Simulation summary

compound, symmetry, theory, result
Ca4 In1 Ir1, No. 2, r2SCAN meta-GGA, resistivity times mean free path along worst axis 52.4 ×10⁻¹⁶ Ω m²
Cl6 Sr1 Zn2, No. 15, r²SCAN+rVV10, field gradient Vzz (Sr) -5.69 ×10²¹ V/m²; field gradient's asymmetry (Sr) 0.21; quadrupole coupling size (Sr) 42.0 MHz; highest NQR line (Sr) 6.97 MHz; field gradient Vzz (Zn) -4.77 ×10²¹ V/m²; field gradient's asymmetry (Zn) 0.34
C16H12BrNO, No. 2, r²SCAN+rVV10, elastic constant (C44) 9.6 GPa; elastic constant (C55) 7.9 GPa; elastic constant (C66) 7.3 GPa; elastic constant (C14) 1.3 GPa; elastic constant (C15) -0.3 GPa; elastic constant (C16) -1.4 GPa
O6 Rh1 Sb1 Sr2, No. 14, r2SCAN meta-GGA, "electrons per atom (filled shells, O 2p) 5.1; band centre from the valence band top (filled shells, O 2p) -3.52 eV"